DFT results

Compound & Case & Theory & Remark & Energy change on moving the solute from its most stable bulk Cu site to the most stable segregation site (negative if bound) [eV] \\
\hline
N at the Σ5 [001] symmetric tilt grain boundary with (210) boundary plane in fcc Cu & with 1.17 solute atoms per square nanometre & r2SCAN & this method missed its lab check & -0.78 \\